Computed values

[r2SCAN meta-GGA] SrAg2BS4 (I-42m) (remark: metallic, and in good metals electrons carry most of the heat): ratio of bulk modulus to shear modulus = 2.53, longitudinal sound velocity = 4.57 km s⁻¹, transverse elastic wave velocity vt = 2.32 km s⁻¹, average sound velocity = 2.60 km s⁻¹, characteristic Debye temperature Θ = 288 K, minimum phonon thermal conductivity = 0.71 W/(m K)
[r2SCAN meta-GGA] SrYMg2Ni8 (R3m) (remark: metallic, and in good metals electrons carry most of the heat): ratio of bulk modulus to shear modulus = 2.25, longitudinal sound velocity = 5.27 km s⁻¹, transverse elastic wave velocity vt = 2.78 km s⁻¹, average sound velocity = 3.11 km s⁻¹, characteristic Debye temperature Θ = 381 K, minimum phonon thermal conductivity = 1.0 W/(m K)
[r2SCAN meta-GGA] SrIr3Ga4 (P4/mmm) (remark: metallic, and in good metals electrons carry most of the heat): ratio of bulk modulus to shear modulus = 3.68, longitudinal sound velocity = 4.15 km s⁻¹, transverse elastic wave velocity vt = 1.85 km s⁻¹, average sound velocity = 2.09 km s⁻¹, characteristic Debye temperature Θ = 236 K, minimum phonon thermal conductivity = 0.63 W/(m K)
[r2SCAN meta-GGA] Li2PdF6 (P42/mnm): ratio of bulk modulus to shear modulus = 2.06, longitudinal sound velocity = 4.79 km s⁻¹, transverse elastic wave velocity vt = 2.60 km s⁻¹, average sound velocity = 2.90 km s⁻¹, characteristic Debye temperature Θ = 393 K, minimum phonon thermal conductivity = 1.1 W/(m K)
[r2SCAN meta-GGA] CuHfNS (R-3m): ratio of bulk modulus to shear modulus = 2.49, longitudinal sound velocity = 5.25 km s⁻¹, transverse elastic wave velocity vt = 2.68 km s⁻¹, average sound velocity = 3.00 km s⁻¹, characteristic Debye temperature Θ = 371 K, minimum phonon thermal conductivity = 1.0 W/(m K)
[r2SCAN meta-GGA] YPt9Sb2 (P4/mmm) (remark: metallic, and in good metals electrons carry most of the heat): ratio of bulk modulus to shear modulus = 4.40, longitudinal sound velocity = 3.90 km s⁻¹, transverse elastic wave velocity vt = 1.63 km s⁻¹, average sound velocity = 1.84 km s⁻¹, characteristic Debye temperature Θ = 214 K, minimum phonon thermal conductivity = 0.61 W/(m K)
[r2SCAN meta-GGA] Sr2CoGa6 (C2/m) (remark: metallic, and in good metals electrons carry most of the heat): ratio of bulk modulus to shear modulus = 1.99, longitudinal sound velocity = 3.67 km s⁻¹, transverse elastic wave velocity vt = 2.01 km s⁻¹, average sound velocity = 2.24 km s⁻¹, characteristic Debye temperature Θ = 241 K, minimum phonon thermal conductivity = 0.56 W/(m K)
[r2SCAN+rVV10] Ba2MgBiAs (Cmc21): ratio of bulk modulus to shear modulus = 1.71, longitudinal sound velocity = 3.39 km s⁻¹, transverse elastic wave velocity vt = 1.94 km s⁻¹, average sound velocity = 2.16 km s⁻¹, characteristic Debye temperature Θ = 195 K, minimum phonon thermal conductivity = 0.37 W/(m K)
[r2SCAN meta-GGA] LaAgAuIn (F-43m) (remark: metallic, and in good metals electrons carry most of the heat): ratio of bulk modulus to shear modulus = 4.38, longitudinal sound velocity = 3.21 km s⁻¹, transverse elastic wave velocity vt = 1.34 km s⁻¹, average sound velocity = 1.52 km s⁻¹, characteristic Debye temperature Θ = 159 K, minimum phonon thermal conductivity = 0.40 W/(m K)
[r2SCAN meta-GGA] CaBi2O3(TeO3) (R3): ratio of bulk modulus to shear modulus = 3.64, longitudinal sound velocity = 2.87 km s⁻¹, transverse elastic wave velocity vt = 1.29 km s⁻¹, average sound velocity = 1.45 km s⁻¹, characteristic Debye temperature Θ = 172 K, minimum phonon thermal conductivity = 0.48 W/(m K)
[r2SCAN+rVV10] Ba2MgS3 (Pnma): ratio of bulk modulus to shear modulus = 1.75, longitudinal sound velocity = 4.59 km s⁻¹, transverse elastic wave velocity vt = 2.61 km s⁻¹, average sound velocity = 2.90 km s⁻¹, characteristic Debye temperature Θ = 287 K, minimum phonon thermal conductivity = 0.60 W/(m K)
[r2SCAN+rVV10] MgCd4Se5 (I-4): ratio of bulk modulus to shear modulus = 3.57, longitudinal sound velocity = 3.76 km s⁻¹, transverse elastic wave velocity vt = 1.70 km s⁻¹, average sound velocity = 1.91 km s⁻¹, characteristic Debye temperature Θ = 188 K, minimum phonon thermal conductivity = 0.43 W/(m K)